First-principles data

Task: estimate the EV93 result for the (0 1 0) B4PAs2Sb surface (No. 8) (slab thickness = 6.8 Å).
Answer: calculated electronic band gap 0.58 eV

Task: estimate the LDA (VWN) result for orthorhombic germanium monosulfide.
Answer: calculated electronic band gap 1.00 eV
In the lab, it shows a band gap of 1.65 eV (orthorhombic, direct).